Calculated properties

[r²SCAN with spin–orbit coupling] C12H15ClO3 (P-1, #2): energy separation of the spin-split valence bands = 0.00 meV, valence-band spin-splitting coefficient α = 0.00 eV Å, SOC-induced conduction-band spin splitting = 0.00 meV, linear spin-splitting coefficient of the conduction band = 0.00 eV Å
[r²SCAN with spin–orbit coupling] Na2P2S6 (P2_1/m, #11): energy separation of the spin-split valence bands = 0.00 meV, valence-band spin-splitting coefficient α = 0.00 eV Å, SOC-induced conduction-band spin splitting = 0.00 meV, linear spin-splitting coefficient of the conduction band = 0.00 eV Å
[r²SCAN with spin–orbit coupling] Sr2AuP (Fm-3m, #225): energy separation of the spin-split valence bands = 0.00 meV, valence-band spin-splitting coefficient α = 0.00 eV Å, SOC-induced conduction-band spin splitting = 0.00 meV, linear spin-splitting coefficient of the conduction band = 0.00 eV Å
[r²SCAN with spin–orbit coupling] YZr3F15 (C2/c, #15): energy separation of the spin-split valence bands = 0.00 meV, valence-band spin-splitting coefficient α = 0.00 eV Å, SOC-induced conduction-band spin splitting = 0.00 meV, linear spin-splitting coefficient of the conduction band = 0.00 eV Å